{"formula": "Pb2Ta2O7", "sg": "C2/m", "xc": "HSE06", "theoretical band gap [eV]": 4.1}